Calculated properties

We ran r²SCAN+rVV10 on the P6/mmm YB2(10-11)/P2/c InTaO4(010) interface (remark: this method failed a lab check: work of separation) and found that its work of separation is 2.20 J/m2.

When the F-43m CdS(110)/P-43n Ag3PO4(110) interface is calculated with r²SCAN+rVV10, the work of separation is 0.92 J/m2, the shortest distance across the interface is 2.19 angstrom and the interfacial dipole shift is -0.09 eV.